Calculated properties

At the r2SCAN molecular dynamics level, one impact of a neutral 25 eV Cl atom on single-layer MoS₂ (incident along the normal, on a line that passes 1.44 Å from S at the top and 1.89 Å from S at the top, slab at 0 K) (remark: the total energy wasn't well conserved; one trajectory, not a mean) shows a maximum recoil energy E_r,max of S slab atoms of 4.36 eV and a maximum recoil energy E_r,max of Mo slab atoms of 2.28 eV.